Computed values

* AlScLa$_2$O$_6$ (R$\bar{3}$): hybrid DFT (HSE06) theoretical widest gap near the Fermi level 6.191 eV, theoretical gap between filled and empty levels 6.191 eV
* TiSiC$_2$ (P6$_3$mc), C-site P (next to 1 Si and 3 Ti), 1-in-16 replacement: DFT (PBEsol) theoretical widest gap near the Fermi level 0.647 eV, theoretical gap between filled and empty levels 0.000 eV
* SnCdF$_6$ (R$\bar{3}$), at a (0001) biaxial strain of +1.2%: HSE06@PBE theoretical widest gap near the Fermi level 6.035 eV, theoretical gap between filled and empty levels 6.035 eV
* Zr2GeSiO8 (I-4): PBE0 theoretical widest gap near the Fermi level 6.691 eV, theoretical gap between filled and empty levels 6.691 eV